Calculated properties

Crystal  Space group  Case  Functional  Remark  Result
LaLuAl2O6  R3  -  rSCAN  -  conduction-band effective mass 4.90 m0
PbTaSi₂C₂Ge₂  P2  -  WC  doubtful: it includes the strain energy of another functional's geometry  formation energy from the elements 0.49 eV atom⁻¹
PdPtSTe  R3m  nanosheet, 2 layers  LDA  -  electronic DOS in a window of about ±0.2 eV centered on the Fermi energy 0.547 states/eV per atom
Cs2TlInF6  Fm-3m  -  PBE  doubtful: it includes the strain energy of another functional's geometry  mixing enthalpy with respect to Fm-3m CsTlF₃ and Fm-3m CsInF₃ -156.8 meV/atom